| Compound | Symmetry | Case | Functional | Remark | Result |
|---|---|---|---|---|---|
| Mg5Pd | P4/mmm | (110) surface, 9.1 Å film | HSE06 | - | work function 3.74 eV |
| BaEu$_2$NiO$_5$ | Immm, orthorhombic | (100) surface, film 5.7 angstroms in thickness | r2SCAN | - | surface energy 1.39 J/m2 |
| β-Ti$_3$Au | Pm-3n, cubic | substitutional Cr impurity at the Au site, 1 of 8 replaced | HSE06 | doubtful: it includes the strain energy of another functional's geometry | substitution energy 3.61 eV |
| Li2MgCdAs2 | P-4m2 | - | PBEsol | - | shear modulus (Hill average) 34.84 GPa; Young's modulus (Hill average) 85.07 GPa; elastic constant C11 99.54 GPa; elastic constant C12 24.32 GPa; elastic constant C13 29.32 GPa; elastic constant C33 92.22 GPa |